Computed values

| Formula | Symmetry | System | Theory | HSE06 mean hole effective mass without spin-orbit coupling [mₑ] |
|---|---|---|---|---|
| Zn4GaAlAs2Se4 | P2 | carriers: holes | HSE06 without spin-orbit coupling, averaged at 300 K, over all directions | 0.60 |